First-principles data

ordered ZnS0.625Te0.375 (P3m1) by HSE06 -> cell length a 8.062 Å, lattice parameter c 26.39 Å